Simulation summary

formula	space group	method	result
Mn-Pd-Pt-Cu compound Mn₂Pd₂PtCu₂	C2/m	r2SCAN	nearest neighbours (Cu–Cu) 2.54 Å; nearest neighbours (Pd–Cu) 2.60 Å; nearest neighbours (Mn–Cu) 2.64 Å; nearest neighbours (Mn–Pt) 2.68 Å
potassium molybdenum fluoride KMoF₆	Immm	r²SCAN+U	distance to the valence top of the other spin 2.98 eV
silver zinc gallium selenide AgZn₂GaSe₄	I4̄2m	r2SCAN	field gradient Vzz (Ag) 2.38 ×10²¹ V/m²; field gradient's asymmetry (Ag) 0.00; field gradient Vzz (Zn) 1.15 ×10²¹ V/m²; field gradient's asymmetry (Zn) 0.00; quadrupole coupling size (Zn) 3.40 MHz; highest NQR line (Zn) 1.02 MHz
Ru-Rh-Al compound Ru₄RhAl₅	P4/mmm	r2SCAN	colour CIELAB (L*) 65; colour CIELAB (a*) 12; colour CIELAB (b*) -4; colour CIELAB (C*) 13
thallium vanadium bromide Tl₃VBr₇	C2	r²SCAN+U+rVV10	net moment 0.10 μB/atom
sodium lithium hafnium fluoride NaLi₂HfF₈	I4̄	r2SCAN	sizes of spin moments (with spin-orbit coupling, F) 0.12 μB; net spin moment (with spin-orbit coupling) 1.00 μB per formula unit
LuWO4	I41/a	r²SCAN+U	mean Bader basin volume (Lu) 11.3 Å³; mean Bader basin volume (W) 11.0 Å³; mean Bader basin volume (O) 12.4 Å³
TlMnIBr₂	P2₁/m	HSE06	sizes of the largest moments within atomic spheres (Mn) 4.42 μB
molybdenum nitride MoN₂	P6̄m2	r2SCAN	electron density of states mass 1.2 m_e; effective density of conduction states at 300 K 3.1e+19 per cm³; distance to the next conduction band 2.36 eV; hole mass 0.44 m_e; hole density of states mass 0.70 m_e; effective density of valence states at 300 K 1.5e+19 per cm³
Ag₂PHSe₄	P1	r2SCAN	mean electron mass 0.31 m_e
strontium protactinium chloride SrPaCl₆	R3̄	r²SCAN+rVV10 shifted to the HSE06 gap	onset of direct absorption at 1 per μm 4.76 eV; calculated onset above band gap 1.39 eV; onset of direct absorption at 10 per μm 6.56 eV; direct absorption at 589 nm 0.00 per μm; efficiency of an ideal solar cell 0.5 μm thick by direct absorption 0.3 %
barium manganese plutonium oxide BaMnPuO₆	P3̄1c	r²SCAN+U	magnetisation 0.42 T
thallium europium bromide TlEuBr₃	Cmcm	r²SCAN+rVV10	electron mass (along a) 0.37 m_e; electron mass (along b) 0.52 m_e; electron mass (along c) 0.60 m_e
chromium nickel silicide CrNi₉Si₂	P4/mmm	r2SCAN	absorption of a small sphere in water (400 to 700 nm) 13 μm²/μm³; absorption of a small sphere in water (700 to 1350 nm) 2.8 μm²/μm³
C20H24N2O6	P-1	r²SCAN+rVV10	field gradient Vzz (N) -7.38 ×10²¹ V/m²; field gradient's asymmetry (N) 0.11; quadrupole coupling size (N) 3.65 MHz; highest NQR line (N) 2.83 MHz
FeHP₂O₇	P2₁/c	r²SCAN+U shifted to the HSE06 gap	onset of direct absorption at 1 per μm 4.05 eV; calculated onset above band gap 0.08 eV; onset of direct absorption at 10 per μm 4.24 eV; direct absorption at 589 nm 0.00 per μm; efficiency of an ideal solar cell 0.5 μm thick by direct absorption 0.0 %